Computed values

We ran DFT (r2SCAN) on LiSc3Ga2H4 (P4/mmm) and found that its total magnetic moment per atom is 0.00 μB per atom. We ran DFT (r2SCAN) on Mn4GaAlC2 (P-6m2, No. 187) and found that its formation energy from the elements is -0.19 eV per atom.